| Formula | System | Functional | Remark | Result |
|---|---|---|---|---|
| a-InGaO (In:Ga = 1:2) | O atom (bonded to 3 Ga; 3.00 Å from the defect) at an O vacancy holding two H (charge +2; as one H on metal and a hydroxyl; the missing O was bonded to 1 In and 2 Ga; nearest metals Ga at 1.8 Å, In at 2.1 Å, Ga at 2.2 Å, In at 3.3 Å and Ga at 3.6 Å) | HSE06 on r²SCAN geometries | such values missed their lab check; a learned potential made the glass; the structure isn't a minimum in HSE06 | ¹⁷O quadrupole coupling constant (C_Q) 6.87 MHz |
| amorphous InGaZnO$_{4}$ | O atom (of a hydroxyl; neighbours Ga at 1.87 Å (which has 5 O), In at 2.10 Å (6 O); H at 0.995 Å; 1.0 Å from the defect) at interstitial H (charge +1; as a hydroxyl; nearest metals Ga at 2.3 Å, In at 2.6 Å, Ga at 2.6 Å, Zn at 2.7 Å and Ga at 2.9 Å) | r2SCAN | such values missed their lab check; a learned potential made the glass | ¹⁷O quadrupole coupling constant (C_Q) 5.99 MHz; quadrupole asymmetry parameter η 0.66 |
| amorphous mixed oxide of indium, gallium and zinc in the atomic proportions 4:2:3 | O atom (bonded to 2 In and 1 Ga; 2.87 Å from the defect) at interstitial H (charge +1; as a hydroxyl; nearest metals Zn at 2.3 Å, Zn at 2.4 Å, Zn at 2.8 Å, In at 2.9 Å and Zn at 2.9 Å) | r2SCAN | such values missed their lab check; a learned potential made the glass | ¹⁷O quadrupole coupling constant (C_Q) 4.08 MHz; quadrupole asymmetry parameter η 0.72 |
| amorphous In-Ga-Zn oxide (In:Ga:Zn = 2:2:1) | O atom (bonded to 1 In, 2 Ga and 1 Zn; to 1 In and 2 Ga without the defect; 3.22 Å from the defect) at interstitial H (charge +1; as a hydroxyl; nearest metals Ga at 2.2 Å, Ga at 2.5 Å, Ga at 2.7 Å, In at 2.8 Å and Ga at 3.3 Å) | HSE06 on r²SCAN geometries | such values missed their lab check; a learned potential made the glass | ¹⁷O quadrupole coupling constant (C_Q) 3.68 MHz |
| amorphous mixed oxide of indium, gallium and zinc in the atomic proportions 3:1:1 | O atom (bonded to 3 In; 2.52 Å from the defect) at an O vacancy holding one H (charge -1; as H on metal; the missing O was bonded to 3 In and 1 Ga; nearest metals Ga at 1.4 Å, In at 2.0 Å, In at 2.5 Å, In at 3.6 Å and Ga at 3.9 Å) | HSE06 on r²SCAN geometries | such values missed their lab check; a learned potential made the glass; metals trap two of the electrons, and in HSE06 such forms are almost never as stable as charge +1 | ¹⁷O quadrupole coupling constant (C_Q) 4.94 MHz |
| amorphous In-Ga-Zn oxide (In:Ga:Zn = 4:1:1) | O atom (bonded to 3 In; 3.25 Å from the defect) at an O vacancy holding one H (charge -1; as H on metal; the missing O was bonded to 4 In; nearest metals Ga at 1.7 Å, In at 1.7 Å, In at 1.8 Å, In at 3.2 Å and Zn at 3.6 Å) | LAK on r²SCAN geometries | such values missed their lab check; a learned potential made the glass; it may ionize in a larger cell; metals trap two of the electrons, and in HSE06 such forms are almost never as stable as charge +1 | ¹⁷O quadrupole coupling constant (C_Q) 4.62 MHz |
| amorphous mixed oxide of indium, gallium and zinc in the atomic proportions 1:4:1 | O atom (bonded to 3 Ga; 3.08 Å from the defect) at interstitial H (charge -1; as a hydroxyl; nearest metals Ga at 2.4 Å, Ga at 2.5 Å, Ga at 2.9 Å, In at 3.1 Å and Ga at 3.3 Å) | r2SCAN | such values missed their lab check; a learned potential made the glass; metals trap two of the electrons, and in HSE06 such forms are almost never as stable as charge +1 | ¹⁷O quadrupole coupling constant (C_Q) -3.99 MHz; quadrupole asymmetry parameter η 0.72 |
| amorphous mixed oxide of indium, gallium and zinc in the atomic proportions 1:1:4 | O atom (bonded to 1 In and 3 Zn at 2.01 to 2.12 Å), quenched sample no. 2, free of defects | r²SCAN with semicore states | such values missed their lab check; a learned potential made the glass | ¹⁷O quadrupole coupling constant (C_Q) 2.85 MHz |
| a-InGaO (In:Ga = 1:1) | O atom (bonded to 2 In and 2 Ga at 2.00 to 2.21 Å), quenched sample no. 2, free of defects | r²SCAN with semicore states | such values missed their lab check; a learned potential made the glass; the sign means little, as η is near 1 | ¹⁷O quadrupole coupling constant (C_Q) 2.46 MHz |
| amorphous Ga-Zn oxide (Ga:Zn = 1:1) | O atom (bonded to 2 Ga and 2 Zn; to 2 Ga and 1 Zn without the defect; 2.60 Å from the defect) at interstitial H (charge -1; as H on metal; nearest metals Zn at 1.6 Å, Zn at 1.9 Å, Ga at 2.2 Å, Ga at 3.0 Å and Ga at 3.1 Å) | HSE06 on r²SCAN geometries | such values missed their lab check; a learned potential made the glass; usually not the lowest form at this charge | ¹⁷O quadrupole coupling constant (C_Q) 3.01 MHz |
| amorphous In-Ga-Zn oxide (In:Ga:Zn = 2:1:2) | O atom (bonded to 1 In, 1 Ga and 2 Zn; 3.95 Å from the defect) at an O vacancy holding one H (charge -1; as H on metal; the missing O was bonded to 2 Ga and 1 Zn; nearest metals Zn at 1.7 Å, Ga at 1.8 Å, Ga at 2.6 Å, Zn at 2.9 Å and In at 3.2 Å) | r2SCAN | such values missed their lab check; a learned potential made the glass; it may ionize in a larger cell; metals trap two of the electrons, and in HSE06 such forms are almost never as stable as charge +1; includes a lasting rearrangement of the glass | ¹⁷O quadrupole coupling constant (C_Q) 3.74 MHz; quadrupole asymmetry parameter η 0.30 |
| a-InZnO (In:Zn = 1:5) | O atom (bonded to 1 In and 2 Zn; to 1 In and 3 Zn without the defect; 2.95 Å from the defect) at an O vacancy holding one H (charge +1; as H on metal; the missing O was bonded to 1 In and 3 Zn; nearest metals Zn at 1.9 Å, Zn at 2.0 Å, In at 2.4 Å, Zn at 2.8 Å and Zn at 3.1 Å) | LAK on r²SCAN geometries | such values missed their lab check; a learned potential made the glass | ¹⁷O quadrupole coupling constant (C_Q) 3.74 MHz |
| amorphous Ga-Zn oxide (Ga:Zn = 5:1) | O atom (bonded to 1 Ga and 3 Zn at 1.83 to 2.32 Å), defect-free, quenched sample 1 | r²SCAN with semicore states | such values missed their lab check; a learned potential made the glass; the sign means little, as η is near 1 | ¹⁷O quadrupole coupling constant (C_Q) 3.70 MHz |
| amorphous In-Ga-Zn oxide (In:Ga:Zn = 3:1:2) | O atom (bonded to 3 In and 1 Ga at 1.89 to 2.37 Å), defect-free, quenched sample 2 | r²SCAN with semicore states | such values missed their lab check; a learned potential made the glass; the sign means little, as η is near 1 | ¹⁷O quadrupole coupling constant (C_Q) 2.38 MHz |
| amorphous Ga-Zn oxide (Ga:Zn = 2:1) | O atom (bonded to 2 Ga and 1 Zn; to 2 Ga and 2 Zn without the defect; 3.82 Å from the defect) at interstitial H (charge -1; as H on metal; nearest metals Ga at 1.7 Å, Ga at 1.8 Å, Ga at 3.2 Å, Ga at 3.3 Å and Ga at 3.6 Å) | LAK on r²SCAN geometries | such values missed their lab check; a learned potential made the glass; usually not the lowest form at this charge; includes a lasting rearrangement of the glass | ¹⁷O quadrupole coupling constant (C_Q) 5.33 MHz |
| amorphous mixed oxide of indium, gallium and zinc in the atomic proportions 2:1:1 | O atom (bonded to 1 In, 1 Ga and 1 Zn; 2.76 Å from the defect) at interstitial H (charge -1; as H on metal; nearest metals Ga at 1.8 Å, In at 2.0 Å, Zn at 2.5 Å, In at 3.1 Å and Ga at 3.2 Å) | r2SCAN | such values missed their lab check; a learned potential made the glass; usually not the lowest form at this charge | ¹⁷O quadrupole coupling constant (C_Q) 4.12 MHz; quadrupole asymmetry parameter η 0.76 |
| a-InZnO (In:Zn = 1:3) | O atom (bonded to 2 In and 2 Zn; 2.80 Å from the defect) at an O vacancy (charge +2; the missing O was bonded to 4 Zn; nearest metals Zn at 2.4 Å, Zn at 2.5 Å, Zn at 2.6 Å, Zn at 2.6 Å and Zn at 3.3 Å) | LAK on r²SCAN geometries | such values missed their lab check; a learned potential made the glass; includes a lasting rearrangement of the glass | ¹⁷O quadrupole coupling constant (C_Q) -2.05 MHz |
| amorphous mixed oxide of indium, gallium and zinc in the atomic proportions 1:3:2 | O atom (bonded to 1 In, 1 Ga and 1 Zn; 2.73 Å from the defect) at an O vacancy holding one H (charge -1; as H on metal; the missing O was bonded to 1 In, 1 Ga and 1 Zn; nearest metals Zn at 1.5 Å, Ga at 1.6 Å, In at 2.4 Å, Ga at 3.1 Å and Zn at 3.3 Å) | r2SCAN | such values missed their lab check; a learned potential made the glass; the structure isn't a minimum in HSE06; metals trap two of the electrons, and in HSE06 such forms are almost never as stable as charge +1 | ¹⁷O quadrupole coupling constant (C_Q) 4.00 MHz; quadrupole asymmetry parameter η 0.68 |
| a-InGaO (In:Ga = 3:1) | O atom (bonded to 4 In; 3.56 Å from the defect) at an O vacancy (charge +2; the missing O was bonded to 3 In; nearest metals In at 2.2 Å, In at 2.3 Å, In at 2.3 Å, In at 3.6 Å and In at 3.6 Å) | LAK on r²SCAN geometries | such values missed their lab check; a learned potential made the glass | ¹⁷O quadrupole coupling constant (C_Q) -2.59 MHz |
| amorphous mixed oxide of indium, gallium and zinc in the atomic proportions 1:3:6 | O atom (bonded to 2 Ga and 1 Zn; 2.87 Å from the defect) at interstitial H (charge -1; as a hydroxyl; nearest metals Zn at 2.5 Å, Zn at 2.6 Å, Zn at 2.7 Å, Ga at 2.8 Å and Ga at 2.8 Å) | HSE06 on r²SCAN geometries | such values missed their lab check; a learned potential made the glass; metals trap two of the electrons, and in HSE06 such forms are almost never as stable as charge +1; the sign means little, as η is near 1 | ¹⁷O quadrupole coupling constant (C_Q) 5.51 MHz |
| amorphous In-Zn oxide (In:Zn = 1:1) | O atom (bonded to 4 In; 3.91 Å from the defect) at an O vacancy holding one H (charge -1; as H on metal; the missing O was bonded to 3 In and 1 Zn; nearest metals In at 1.7 Å, In at 2.3 Å, In at 2.5 Å, In at 2.5 Å and Zn at 3.5 Å) | LAK on r²SCAN geometries | such values missed their lab check; a learned potential made the glass; it may ionize in a larger cell; metals trap two of the electrons, and in HSE06 such forms are almost never as stable as charge +1 | ¹⁷O quadrupole coupling constant (C_Q) -2.21 MHz |
| a-InGaO (In:Ga = 1:5) | O atom (bonded to 1 In and 2 Ga; 2.30 Å from the defect) at an O vacancy (charge 0; the missing O was bonded to 1 In and 3 Ga; nearest metals Ga at 1.3 Å, In at 2.2 Å, Ga at 2.4 Å, Ga at 3.0 Å and In at 3.5 Å) | LAK on r²SCAN geometries | such values missed their lab check; a learned potential made the glass | ¹⁷O quadrupole coupling constant (C_Q) 4.49 MHz |